First-principles data

DFT (LDA) run on LaBiAl2O6 [P42/mcm] (remark: doubtful: it includes the strain energy of another functional's geometry) finished: E − E(I-42m ordering) = 2.698 meV per atom
PW91 run on CaZn3O4 [Amm2] (remark: doubtful: it includes the strain energy of another functional's geometry) finished: E − E(I-42m ordering) = 40.13 meV per atom